DFT results

When the gas-phase fragmentation [B(NCO)<sub>3</sub>]⁺ → [B(NCO)<sub>2</sub>]⁺ + NCO is calculated with ωB97M-V//ωB97X-D3(BJ) (remark: not checked against measurements), the dissociation energy (T = 0 K) is 1.25 eV.
When IrOI⁺ → IrO⁺ + I (gas phase) is calculated with ωB97M-V//ωB97X-D3(BJ) (remark: not checked against measurements; a ground state's spin is unsure; spin-contaminated), the dissociation energy (T = 0 K) is 2.64 eV.
We ran ωB97M-V//ωB97X-D3(BJ) on the gas-phase dissociation ZrEtCl2⁺ → ZrCl2 + C2H5⁺ (remark: not checked against measurements) and found that its dissociation energy (T = 0 K) is 4.22 eV.
When the gas-phase dissociation Nb(NtBu)(NEt2)2⁺ (rearranged) → Nb(NEt2)2 + NtBu⁺ (rearranged) is calculated with ωB97M-V//ωB97X-D3(BJ) (remark: not checked against measurements), the dissociation energy (T = 0 K) is 5.77 eV.
We ran ωB97M-V//ωB97X-D3(BJ) on the gas-phase dissociation Zr(NEt2)⁺ (rearranged) → Zr⁺ + NEt2 (remark: not checked against measurements; an atom's spin-orbit lowering may be too small) and found that its dissociation energy (T = 0 K) is 4.36 eV.
When the gas-phase dissociation Zr(OMe)3(SMe)⁻ → Zr(OMe)3 + SMe⁻ is calculated with ωB97M-V//ωB97X-D3(BJ) (remark: not checked against measurements; the ion is at best metastable; a dipole-bound anion wouldn't show in this basis), the dissociation energy (T = 0 K) is 1.73 eV.
When MoO<sub>2</sub>F<sub>2</sub>⁺ → MoO<sub>2</sub>F⁺ + F (gas phase) is calculated with ωB97M-V//ωB97X-D3(BJ) (remark: not checked against measurements), the dissociation energy (T = 0 K) is 3.09 eV.
We ran ωB97M-V//ωB97X-D3(BJ) on the gas-phase release of a singly charged fluorine cation from ZrF(OH)<sub>3</sub>⁺ to form Zr(OH)<sub>3</sub> (remark: not checked against measurements) and found that its dissociation energy (T = 0 K) is 13.33 eV.
When the gas-phase reaction MnBr(CO)⁻ → Mn(CO)⁻ + Br is calculated with ωB97M-V//ωB97X-D3(BJ) (remark: not checked against measurements; spin-contaminated; the ion may have a lower form), the dissociation energy (T = 0 K) is 4.27 eV.
When the gas-phase dissociation CoCl2(PH3)⁺ → CoCl(PH3) + Cl⁺ is calculated with ωB97M-V//ωB97X-D3(BJ) (remark: not checked against measurements; a ground state's spin is unsure), the dissociation energy (T = 0 K) is 7.06 eV.
We ran ωB97M-V//ωB97X-D3(BJ) on the gas-phase release of a singly charged chlorine cation from GeHF<sub>2</sub>Cl⁺ to form GeHF<sub>2</sub> (remark: not checked against measurements) and found that its dissociation energy (T = 0 K) is 5.07 eV.
We ran ωB97M-V//ωB97X-D3(BJ) on the gas-phase dissociation Zr(NH2)(NMe2)⁺ → Zr(NH2) + NMe2⁺ (remark: not checked against measurements; a ground state's spin is unsure; the ion is taken intact, though it has a lower isomer) and found that its dissociation energy (T = 0 K) is 6.87 eV.